{"compound": "amorphous indium gallium zinc oxide with an atomic ratio of In:Ga:Zn = 1:1:2", "system": "O atom (bonded to 3 In and 1 Zn; 3.21 Å from the defect) at an O vacancy holding two H (charge 0; as two H on metals; the missing O was bonded to 3 In and 1 Zn; nearest metals In at 2.1 Å, Zn at 2.3 Å, In at 2.5 Å, In at 2.6 Å and Zn at 3.4 Å)", "method": "LAK on r2SCAN geometries", "remark": "such values missed their lab check; a learned potential made the glass; includes a lasting rearrangement of the glass", "quadrupole coupling C_Q of ¹⁷O [MHz]": 1.80}
{"compound": "O vacancy near the SiO₂/Si₀.₅Ge₀.₅(001) interface, with Si₀.₅Ge₀.₅ strained to Si", "system": "molecular O₂ reference state, Fermi level at E_v of Si₀.₅Ge₀.₅, site bonded to 2 Si lying 0.7 Å into amorphous SiO₂ from interface 2", "method": "HSE06", "remark": "one site in one model; not checked against measurements", "formation energy (charge +2) [eV]": 8.04, "formation energy (charge +1) [eV]": 7.59, "formation energy (charge 0) [eV]": 5.58}
{"compound": "cobalt disilicide", "space_group": "No. 225", "system": "unsupported 1.53-nm-thick nanosheet with (111) faces, made, 15 atomic layers thick, Si surface and Co subsurface layers on each side, 0.77 Å apart before relaxation", "method": "PBEsol on rescaled r2SCAN geometries", "density of states at the Fermi level [states/(eV atom)]": 0.471}
{"compound": "NH₃* → NH₂* + H* on acac-precovered Rh(111) (1.9 acac/nm²)", "system": "1.57 nm² cell, acac: acetylacetonate", "method": "rev-vdW-DF2", "N-H distance in the transition state (breaking bond) [Å]": 1.69, "magnitude of the transition state's imaginary frequency (rigid slab) [cm-1]": 866, "net Bader charge on the adsorbate in the transition state [e]": -0.15, "zero-point correction to the forward barrier [eV]": -0.27}
{"compound": "a-Al₂O₃ (7.2 OH/nm²)", "system": "tetrakis(dimethylamido)hafnium adsorbed on a full inhibitor layer of ethanol (bound by EtOH + OH* → C2H5O* + H2O; 5.4 per nm²), less one molecule per cell,, 10 Pa gas pressure, 1.11 nm² cell", "method": "transition-state theory on rev-vdW-DF2//r2SCAN+rVV10", "remark": "not checked against measurements; one patch of a glass that a learned potential made; the slab has a lower form; with estimated vibrations", "log10 of the equilibrium fractional coverage by the intact molecule, ignoring reactions (250 °C)": -8.7}
{"compound": "the reaction CH2NCH* → CH2NC* + H* on Ni-terminated δ-Ni2Si(100) (axes b < a < c)", "method": "RPBE//rev-vdW-DF2", "remark": "not checked against measurements", "reaction energy (each species adsorbed separately) [eV]": 0.16}
{"compound": "O at the coincidence interface of Ir(111) with O-terminated α-quartz SiO2(0001)", "system": "one solute per 0.83 nm² of interface, lattice-matched at 13:4 surface cells with a 13.9° twist, mismatch strain of -0.4% and -0.4% taken up by SiO₂", "method": "r2SCAN", "remark": "this method missed its lab check; an idealized interface, with no sites tried inside the SiO2; the partner has distorted; the fracture surfaces are metastable; the bare oxygen-rich face may have a lower form", "Rice-Wang change in the work of separation per solute atom (negative if embrittling) (solute on the Ir fracture surface) [eV]": -0.80, "change in the work of separation per area (solute on the Ir fracture surface) [J/m²]": -0.15}
{"compound": "splitting of Ti(C₂H₅)Cl₃* into TiCl₃* and C₂H₅* on Al-terminated γ-TiAl(110)", "method": "harmonic transition-state theory on RPBE//rev-vdW-DF2", "log10 of the forward rate constant in s⁻¹ (200 °C)": 7.7, "log10 of the forward rate constant in s⁻¹ (300 °C)": 8.8, "log10 of the forward rate constant in s⁻¹ (400 °C)": 9.5}